Computed values

With r²SCAN, we obtain for Ca(Sr) (next to 6 Au and 12 Pd) in Sr₂Pd₅Au₅ [Pmmm, no. 47] (site fraction 1/4) a density of states within about 0.4 eV of the Fermi level of 0.422 states/eV per atom.
With MACE-MPA-0 (machine-learned potential), we obtain for Mn2AsSb [P-6m2] a volume of 18 Å³ per atom.
Calculations on Pt(Mo) in epsilon-molybdenum trioxide (25% Pt substitution) with LDA (remark: doubtful: the moment doesn't fit the electron count, so bands are partly filled on this k-mesh) yield a net spin moment of the cell of 1.843 μB and a largest spin moment on one atom of 1.042 μB.
Calculations on Sr₂RhPt₃Si₄ [P-4m2, no. 115] with GGA-PBEsol yield a lattice constant a of 4.182 Å and a lattice constant c of 10.10 Å.
With r²SCAN+SOC, we obtain for Zn substituting for Pt in Mg6Rh2Pt [P-3m1] (1 in 4) (remark: doubtful: it includes the strain energy of another functional's geometry) a substitution energy of 1.9 eV.
Calculations on a neutral V vacancy in Ta2Nb3VC3 [P3m1] (36-atom cell, from the pure elements) with r²SCAN+SOC yield a formation energy of 4.6 eV.
Calculations on Pd(Rh) in L12 TiRh₃ (site fraction 1/24) with HSE yield a density of states within about 0.4 eV of the Fermi level of 0.564 states/eV per atom.
With r²SCAN+D3(BJ), we obtain for a (110)-oriented surface of CrB-type YGe [Cmcm, no. 63] (film 15.8 angstroms in thickness) a density of states within about 0.2 eV of the Fermi level of 0.590 states/eV per atom.
Calculations on ZrSe [P6₃/mmc, no. 194] with PET-OMat-S (machine-learned potential) yield a shear modulus (Hill average) of 85.76 GPa, a Young's modulus (Hill average) of 208.5 GPa, an elastic constant C11 of 203.1 GPa, an elastic constant C12 of 75.03 GPa, an elastic constant C13 of 74.39 GPa and an elastic constant C33 of 251.8 GPa.
Calculations on a (010)-oriented surface of K₂PbSeTe [P2₁/m, no. 11] (film 9.0 angstroms in thickness) with HSEsol yield a calculated band gap of 2.4 eV.
Calculations on a (100) film of K₂PdS₂ (thickness ~9 Å, Rb replacing the outermost K atoms) with optPBE-vdW yield a work function of 2.7 eV.
With r²SCAN, we obtain for a (110)-oriented surface of In₃P₂Sb [Cmc2₁, no. 36] (film 4.2 angstroms in thickness) a calculated band gap of 2.1 eV.
Calculations on a (010)-oriented surface of Ba₂SrPd [Immm, no. 71] (film 9.1 angstroms in thickness) with GGA-PBEsol yield a density of states within about 0.2 eV of the Fermi level of 1.082 states/eV per atom.
With TASK, we obtain for Rh(Au)⁰ (site 2 of 2) in YRhAu₂ [I-4m2, no. 119] (32-atom simulation cell) a density of states within about 0.4 eV of the Fermi level of 0.447 states/eV per atom.
Calculations on V(Ni)⁰ in Ta₃Ni [Pm-3n, no. 223] (32-atom cell, Ni-rich growth conditions) with GGA-PBEsol yield a formation energy of 3.8 eV.
With r²SCAN, we obtain for Sb(Mg) in MgZn₃SSe₃ [Cm, no. 8] (site fraction 1/4) a substitution energy of 4.6 eV.
With PET-OMAD-S (machine-learned potential), we obtain for V(Al)⁰ (9-fold site) in Ir₂Cu₃Al₃ [P3m1, no. 156] (supercell size: 32 atoms, reference: pure elements) a formation energy of 1.8 eV.
With MEAM (force field), we obtain for Pt₈Al [I4/mmm, no. 139] a volume of 15 Å³ per atom.
Calculations on I(Hg)⁰ in KHgC₂N₂I [Cmcm, no. 63] (supercell size: 28 atoms, reference: pure elements) with LDA (remark: doubtful: it includes the strain energy of another functional's geometry) yield a formation energy of 1.5 eV.
Calculations on SrInAlTe₄ [P4/nbm, no. 125] with r²SCAN+rVV10 (remark: doubtful: it includes the strain energy of another functional's geometry) yield a formation energy of -0.9 eV per atom.
Calculations on a (010)-oriented surface of cobalt monosilicide [P2₁/c, no. 14] (film 8.7 angstroms in thickness) with OFR2 yield a work function of 4.5 eV. In the lab, CoSi (P213) shows a work function of 4.87 eV (polycrystal).
With WC, we obtain for a (11-20)-oriented surface of YScCS [R3m, no. 160] (film 5.3 angstroms in thickness) a calculated band gap of 0.2 eV.
Calculations on YSc4Ir5 [P4/mmm] with r²SCAN yield a lattice constant a of 3.255 Å and a lattice constant c of 16.26 Å.
With HSE, we obtain for MgZn₂S₃ [Cmc2₁, no. 36] a calculated band gap of 3.8 eV.
Calculations on CdHg₂S₃ [Imm2, no. 44] with r²SCAN yield a formation energy of -0.4 eV per atom.
Calculations on YNi₂Ge [P6₃/mmc, no. 194] with GGA-PBEsol yield an elastic constant C33 of 98.67 GPa, an elastic constant C44 of 42.18 GPa, a Poisson's ratio (Hill average) of 0.290, a longitudinal speed of sound in a polycrystal of 4.842 km/s, a transverse speed of sound in a polycrystal of 2.635 km/s and an elastic Debye temperature of 348.8 K.
With PET-OMAD-S (machine-learned potential), we obtain for a (010)-oriented surface of ordered Zr₀.₅Ti₀.₅N [C2/m, no. 12] (film 6.2 angstroms in thickness) a surface energy of 2.9 J/m².
Calculations on a sheet of NbS₂H [R3m, no. 160] (number of layers: 1) with r²SCAN+D3(BJ) yield an ionization energy of 6.9 eV.
With vdW-DF2, we obtain for TaRhAl₂ [P4/mmm, no. 123] a density of states within about 0.4 eV of the Fermi level of 0.344 states/eV per atom.
Calculations on a (100)-oriented surface of magnesium selenate [I-4, no. 82] (film 8.1 angstroms in thickness) with HSE yield a calculated smallest direct gap of 5.904 eV.
Calculations on V(Sn)⁰ (12-fold site) in Y₂Sn₃Sb [I4₁/amd, no. 141] (24-atom simulation cell) with r²SCAN yield a mean outward shift of the defect site's first shell of neighbours of -0.091 Å and a largest shift of a host atom of 0.399 Å.
With GGA-PBEsol, we obtain for the (100) surface of Nb6Mo [C2/m] (5.1 Å film) a density of states within about 0.2 eV of the Fermi level of 1.270 states/eV per atom.